DFT results

CrFeNi2 (space group P4/mmm) was studied in r2SCAN, where its spectral reflectance R(λ) at 450 nm equals 66 %, its spectral reflectance R(λ) at 550 nm equals 69 %, its spectral reflectance R(λ) at 633 nm equals 68 % and its spectral reflectance R(λ) at 650 nm equals 68 %.

Ti3ZnN (space group Pm-3m) was studied in r2SCAN, where its spectral reflectance R(λ) at 450 nm equals 56 %, its spectral reflectance R(λ) at 550 nm equals 50 %, its spectral reflectance R(λ) at 633 nm equals 56 % and its spectral reflectance R(λ) at 650 nm equals 57 %.

L11 NiCu (space group R-3m) was studied in r2SCAN, where its spectral reflectance R(λ) at 450 nm equals 59 %, its spectral reflectance R(λ) at 550 nm equals 64 %, its spectral reflectance R(λ) at 633 nm equals 66 % and its spectral reflectance R(λ) at 650 nm equals 66 %.

Within r2SCAN, NbPd2V (space group P4/mmm, #123) is found to have a spectral reflectance R(λ) at 450 nm of 53 %, a spectral reflectance R(λ) at 550 nm of 58 %, a spectral reflectance R(λ) at 633 nm of 63 % and a spectral reflectance R(λ) at 650 nm of 63 %.

Ag2CaGe2 (space group P4/nmm, #129) was studied in r2SCAN, where its spectral reflectance R(λ) at 450 nm equals 38 %, its spectral reflectance R(λ) at 550 nm equals 51 %, its spectral reflectance R(λ) at 633 nm equals 68 % and its spectral reflectance R(λ) at 650 nm equals 70 %.

NbCoCuAl (space group F-43m) was studied in r2SCAN, where its spectral reflectance R(λ) at 450 nm equals 49 %, its spectral reflectance R(λ) at 550 nm equals 51 %, its spectral reflectance R(λ) at 633 nm equals 58 % and its spectral reflectance R(λ) at 650 nm equals 58 %.

Sc2RuSi2 (space group C2/m) was studied in r2SCAN, where its spectral reflectance R(λ) at 450 nm equals 46 %, its spectral reflectance R(λ) at 550 nm equals 45 %, its spectral reflectance R(λ) at 633 nm equals 48 % and its spectral reflectance R(λ) at 650 nm equals 48 %.

Within r2SCAN, BaAuAl2 (space group R3m) is found to have a spectral reflectance R(λ) at 450 nm of 43 %, a spectral reflectance R(λ) at 550 nm of 41 %, a spectral reflectance R(λ) at 633 nm of 40 % and a spectral reflectance R(λ) at 650 nm of 42 %.

ordered Ta0.5Nb0.5VNi (space group Amm2, #38) was studied in r2SCAN, where its spectral reflectance R(λ) at 450 nm equals 60 %, its spectral reflectance R(λ) at 550 nm equals 59 %, its spectral reflectance R(λ) at 633 nm equals 61 % and its spectral reflectance R(λ) at 650 nm equals 62 %.

AgAuSe2 (space group P21/c) was studied in r2SCAN, where its spectral reflectance R(λ) at 450 nm equals 37 %, its spectral reflectance R(λ) at 550 nm equals 45 %, its spectral reflectance R(λ) at 633 nm equals 48 % and its spectral reflectance R(λ) at 650 nm equals 49 %.

Within r2SCAN, Mg7Rh3 (space group C2/m) is found to have a spectral reflectance R(λ) at 450 nm of 50 %, a spectral reflectance R(λ) at 550 nm of 55 %, a spectral reflectance R(λ) at 633 nm of 53 % and a spectral reflectance R(λ) at 650 nm of 53 %.

Within r2SCAN, Ga2Ir2Sc (space group P4/mbm, #127) is found to have a spectral reflectance R(λ) at 450 nm of 48 %, a spectral reflectance R(λ) at 550 nm of 46 %, a spectral reflectance R(λ) at 633 nm of 51 % and a spectral reflectance R(λ) at 650 nm of 53 %.

Within r2SCAN, YFe3Si2 (space group P6/mmm) is found to have a spectral reflectance R(λ) at 450 nm of 50 %, a spectral reflectance R(λ) at 550 nm of 49 %, a spectral reflectance R(λ) at 633 nm of 56 % and a spectral reflectance R(λ) at 650 nm of 56 %.

GaLa4Pd (space group C2/c, #15) was studied in r2SCAN, where its spectral reflectance R(λ) at 450 nm equals 59 %, its spectral reflectance R(λ) at 550 nm equals 65 %, its spectral reflectance R(λ) at 633 nm equals 64 % and its spectral reflectance R(λ) at 650 nm equals 64 %.

Within r2SCAN, PtCuAl4 (space group P4/mmm) is found to have a spectral reflectance R(λ) at 450 nm of 29 %, a spectral reflectance R(λ) at 550 nm of 68 %, a spectral reflectance R(λ) at 633 nm of 83 % and a spectral reflectance R(λ) at 650 nm of 84 %.

Within r2SCAN, As2PtSr (space group Cmcm, #63) is found to have a spectral reflectance R(λ) at 450 nm of 37 %, a spectral reflectance R(λ) at 550 nm of 46 %, a spectral reflectance R(λ) at 633 nm of 51 % and a spectral reflectance R(λ) at 650 nm of 52 %.

InIr3Sc2 (space group P-3m1, #164) was studied in r2SCAN, where its spectral reflectance R(λ) at 450 nm equals 38 %, its spectral reflectance R(λ) at 550 nm equals 51 %, its spectral reflectance R(λ) at 633 nm equals 57 % and its spectral reflectance R(λ) at 650 nm equals 58 %.

Within r2SCAN, RhPtAl2 (space group P4/mmm) is found to have a spectral reflectance R(λ) at 450 nm of 39 %, a spectral reflectance R(λ) at 550 nm of 46 %, a spectral reflectance R(λ) at 633 nm of 56 % and a spectral reflectance R(λ) at 650 nm of 58 %.

Within r2SCAN, AsLaPt2Sb (space group P4/nmm, #129) is found to have a spectral reflectance R(λ) at 450 nm of 48 %, a spectral reflectance R(λ) at 550 nm of 47 %, a spectral reflectance R(λ) at 633 nm of 46 % and a spectral reflectance R(λ) at 650 nm of 47 %.

Within r2SCAN, NbPTi (space group Pnma, #62) is found to have a spectral reflectance R(λ) at 450 nm of 52 %, a spectral reflectance R(λ) at 550 nm of 54 %, a spectral reflectance R(λ) at 633 nm of 55 % and a spectral reflectance R(λ) at 650 nm of 56 %.

Within r2SCAN, Pd5Sn2 (space group Cccm, #66) is found to have a spectral reflectance R(λ) at 450 nm of 54 %, a spectral reflectance R(λ) at 550 nm of 56 %, a spectral reflectance R(λ) at 633 nm of 61 % and a spectral reflectance R(λ) at 650 nm of 61 %.

Within r2SCAN, DyRu4B4 (space group I41/acd) is found to have a spectral reflectance R(λ) at 450 nm of 52 %, a spectral reflectance R(λ) at 550 nm of 56 %, a spectral reflectance R(λ) at 633 nm of 57 % and a spectral reflectance R(λ) at 650 nm of 57 %.

Within r2SCAN, Y2MgZn6 (space group P-3m1) is found to have a spectral reflectance R(λ) at 450 nm of 52 %, a spectral reflectance R(λ) at 550 nm of 54 %, a spectral reflectance R(λ) at 633 nm of 67 % and a spectral reflectance R(λ) at 650 nm of 70 %.

Within r2SCAN, BiGaO6Pt (space group P-31c, #163) is found to have a spectral reflectance R(λ) at 450 nm of 21 %, a spectral reflectance R(λ) at 550 nm of 18 %, a spectral reflectance R(λ) at 633 nm of 18 % and a spectral reflectance R(λ) at 650 nm of 19 %.

Within r2SCAN, V5Fe3 (space group P4/mmm) is found to have a spectral reflectance R(λ) at 450 nm of 54 %, a spectral reflectance R(λ) at 550 nm of 56 %, a spectral reflectance R(λ) at 633 nm of 58 % and a spectral reflectance R(λ) at 650 nm of 58 %.

Ga2In5Sn4 (space group P2/m, #10) was studied in r2SCAN, where its spectral reflectance R(λ) at 450 nm equals 89 %, its spectral reflectance R(λ) at 550 nm equals 89 %, its spectral reflectance R(λ) at 633 nm equals 88 % and its spectral reflectance R(λ) at 650 nm equals 88 %.

Ti2MoC3 (space group Pnma) was studied in r2SCAN, where its spectral reflectance R(λ) at 450 nm equals 46 %, its spectral reflectance R(λ) at 550 nm equals 41 %, its spectral reflectance R(λ) at 633 nm equals 41 % and its spectral reflectance R(λ) at 650 nm equals 41 %.

Within r2SCAN, Ta3PdAu (space group I4mm) is found to have a spectral reflectance R(λ) at 450 nm of 51 %, a spectral reflectance R(λ) at 550 nm of 51 %, a spectral reflectance R(λ) at 633 nm of 52 % and a spectral reflectance R(λ) at 650 nm of 53 %.

Ag2Sn2Sr (space group I4/mmm, #139) was studied in r2SCAN, where its spectral reflectance R(λ) at 450 nm equals 46 %, its spectral reflectance R(λ) at 550 nm equals 62 %, its spectral reflectance R(λ) at 633 nm equals 76 % and its spectral reflectance R(λ) at 650 nm equals 77 %.

Within r2SCAN, Mn5C2 (space group C2/c) is found to have a spectral reflectance R(λ) at 450 nm of 48 %, a spectral reflectance R(λ) at 550 nm of 52 %, a spectral reflectance R(λ) at 633 nm of 53 % and a spectral reflectance R(λ) at 650 nm of 54 %.

Ag4AlZn8 (space group Pmm2, #25) was studied in r2SCAN, where its spectral reflectance R(λ) at 450 nm equals 69 %, its spectral reflectance R(λ) at 550 nm equals 66 %, its spectral reflectance R(λ) at 633 nm equals 68 % and its spectral reflectance R(λ) at 650 nm equals 69 %.

Pd3SnSr3 (space group Cmcm, #63) was studied in r2SCAN, where its spectral reflectance R(λ) at 450 nm equals 45 %, its spectral reflectance R(λ) at 550 nm equals 48 %, its spectral reflectance R(λ) at 633 nm equals 54 % and its spectral reflectance R(λ) at 650 nm equals 56 %.